First-principles data

HSE06 gives a substitutional B atom neighboring a substitutional Be atom in C (carbon) [Fd-3m, cubic] (charge 0, spin 1/2, about Cs symmetry, nucleus: B with 3 C at 1.53 to 1.54 Å and 1 Be at 2.03 Å, part of the defect, 2.82 Å from the atom with the most spin) (remark: probably depends on the cell's size) an e²qQ/h for ¹¹B of 5.09 MHz, a η_Q of 0.04, a net unpaired spin inside the atomic Voronoi polyhedron of -0.002 electrons and a p-projected spin magnetization within the atom's PAW sphere of 0.002 electrons.
HSE06 gives a substitutional B impurity at the Al site neighboring a substitutional C impurity at the N site in AlN (aluminum nitride) (charge 0, spin 1/2, about C1 symmetry, nucleus: B with 1 C at 1.65 Å and 3 N at 1.66 to 1.69 Å, part of the defect, 1.65 Å from the atom with the most spin) an e²qQ/h for ¹¹B of -1.10 MHz, a η_Q of 0.17, a net unpaired spin inside the atomic Voronoi polyhedron of -0.009 electrons, a PAW-sphere s spin population of the atom of -0.004 electrons and a p-projected spin magnetization within the atom's PAW sphere of -0.013 electrons.
r2SCAN on HSE06 geometries predicts that a substitutional Cr impurity at the B site in c-boron nitride (charge +1, spin 1, about Td symmetry, nucleus: B with 4 N at 1.54 to 1.57 Å, 2.62 Å from the atom with the most spin, mean of 12 alike) has an e²qQ/h for ¹¹B of -0.44 MHz and a net unpaired spin inside the atomic Voronoi polyhedron of 0.012 electrons.